InAl2N3 (Cmc2_1, No. 36)
functional: HSEsol
remark: without LO-TO splitting
highest phonon wavenumber at q = 0 (without LO–TO splitting): 737 cm⁻¹

La3Si6N11 (P4bm, No. 100)
functional: HSE06
remark: without LO-TO splitting
highest phonon wavenumber at q = 0 (without LO–TO splitting): 1156 cm⁻¹

breyite (CaSiO3) (P-1)
functional: r2SCAN
remark: without LO-TO splitting
highest phonon wavenumber at q = 0 (without LO–TO splitting): 1055 cm⁻¹

CaLaMgTaO6 (Pc)
functional: r2SCANh
remark: without LO-TO splitting
highest phonon wavenumber at q = 0 (without LO–TO splitting): 790 cm⁻¹